First-principles data

## monoclinic HfO2 [P21/c, #14], Li_i-Y_Hf, charge 0, atom: O with 1 Li at 1.97 Å, 3 Hf at 2.17 to 2.27 Å and 1 Y at 2.38 Å, 2.0 Å from the defect
DFT-r2SCAN results
Bader charge of O (ground state): -1.40 e
change in the Bader charge of O (from the perfect crystal): -0.05 e

## hydroxylated bixbyite Y2O3(111), with 3.1 bridging OH per nm², surface O atom (bonded to H and 3 Y; 0.6 Å below the adsorbate-free surface's top heavy atom) beside reacted hexafluoroacetylacetone (enol) (split into C5HF6O2 (on Y) and H (on O)), coverage 0.52 per nm²
r²SCAN on r²SCAN+rVV10 geometries results
remark: other products may be lower
Bader charge of O (ground state): -1.41 e
Bader charge of O (with the core hole, counting its charge): -0.88 e

## bixbyite In2O3 [Ia-3, #206], Zn_In-Hf_In, charge 0, on the In site with 6 O at 2.13 to 2.23 Å and the In site with 6 O at 2.18 Å
DFT-r2SCAN results
Bader charge of O (mean over 2 atoms 1.4 Å from the defect's centre): -1.31 e
Bader charge of O (one atom 2.5 Å from the defect's centre): -1.28 e
Bader charge of O (mean over 2 atoms 2.8 Å from the defect's centre): -1.30 e
Bader charge of O (one atom 2.9 Å from the defect's centre): -1.33 e
Bader charge of In (one atom 2.9 Å from the defect's centre): 1.94 e
Bader charge of O (one atom 3.1 Å from the defect's centre): -1.32 e

## rutile (TiO2), H_i-V_O, charge +1, atom: O with 3 Ti at 1.84 to 2.01 Å, 3.9 Å from the defect
DFT-r2SCAN results
remark: the H fills the vacancy
Bader charge of O (ground state): -1.14 e
change in the Bader charge of O (from the perfect crystal): 0.03 e